{"formula": "Sr16OsW7O40", "sg": "P1", "xc": "r²SCANh", "volume [Å³/atom]": 13.7}
{"formula": "W18O53(O2)", "sg": "P-1", "xc": "DFT-r2SCAN", "holes' distance to the next band at their edge [eV]": 0.80, "holes' least distance to the next band, among the states near their edge [eV]": 0.50, "distance from the holes' edge to the other spin's [eV]": 0.00}
{"formula": "ZnBe4Se5", "sg": "P2_1", "xc": "r²SCAN+rVV10", "calculated least direct gap [eV]": 3.85}
{"formula": "TaPt4Zn3", "sg": "P4/mmm", "xc": "DFT-r2SCAN", "bulk modulus [GPa]": 208}
{"formula": "defect chalcopyrite ZnIn2Te4", "xc": "DFT-PBEsol", "density [g/cm³]": 5.84, "energy above competing phases [meV/atom]": -17, "experiment": "density 5.83 g/cm³ (defect chalcopyrite)"}
{"formula": "PdAl", "sg": "P213", "case": "(210) surface", "xc": "DFT-r2SCAN", "surface energy [J/m2]": 1.83}
{"formula": "Hf4PdAu", "sg": "P4/mmm", "xc": "DFT-r2SCAN", "mean energy of a set of vacancies [eV]": 2.54}
{"formula": "Mn5RuN2", "sg": "Cmmm", "xc": "DFT-r2SCAN", "shear modulus [GPa]": 89, "Young's modulus [GPa]": 221}
{"formula": "Zr5O2N5", "sg": "C2/m", "xc": "DFT-r2SCAN", "shear modulus [GPa]": 128, "Young's modulus [GPa]": 326}
{"formula": "Si3SbAs2", "sg": "C2/m", "xc": "r²SCAN+D4", "shear modulus [GPa]": 20, "Young's modulus [GPa]": 49}
{"formula": "CuGeSbTe", "sg": "P-421m", "case": "(111) surface", "xc": "r²SCAN+rVV10", "surface energy [J/m2]": 0.57}
{"formula": "Sc7As3Se", "sg": "P4/nmm", "xc": "DFT-r2SCAN", "bulk modulus [GPa]": 88}